NaSmTe2 (sodium samarium telluride) (R-3m) / r2SCAN / modulus of rigidity 20 GPa / Young's modulus 49 GPa
DyCuGa intermetallic (C2/m) / r2SCAN / atomic volume 18.7 Å³/atom
Y5Ir2O12 (yttrium iridium oxide) (C2/m) / r2SCAN / calculated min. direct gap 0.27 eV
Mg2Ir5AlB2 (magnesium iridium aluminum boride) (P4/mbm), (110) surface / RPBE / energy of adsorption of CO (GGA-RPBE) -1.81 eV
LuVO3 (lutetium vanadium oxide) (Pnma), double counting: following, kelvin: 600 / r²SCAN+DMFT at 600 K / smaller of the magnetic-ion shares of the valence and conduction band edge states in DMFT, taken as 0 when no gap exists or a wide band sets it 84 %
barium samarium niobate (Ba2SmNbO6) (Fm-3m) / r2SCAN / atomic volume 15.7 Å³/atom
MnNi4Zn3 intermetallic (R-3m) / r2SCAN / net spin moment 0.68 Bohr magnetons per atom
α-Bi2O2(SeO3) (Aem2) / HSE06 / calculated min. direct gap 4.23 eV / calculated electronic band gap Eg with SOC included 3.72 eV